| compound | case | theory | a_iso(¹¹B) [MHz] | A_dip(¹¹B) (A∥ = A_iso + 2A_dip) [MHz] | boron-11 quadrupole coupling constant (QCC) [MHz] | spin-up minus spin-down electron count in the atom's Voronoi cell [electrons] |
|---|---|---|---|---|---|---|
| hexagonal BN | silicon at the boron position (Si(B)), at the measured lattice, charge 0, spin 1/2, about C3v symmetry, nucleus: B with 3 N at 1.45 Å, 4.05 Å from the atom with the most spin, mean of 3 alike | PBEsol on HSE06 geometries | -0.09 | 0.44 | 3.45 | 0.001 |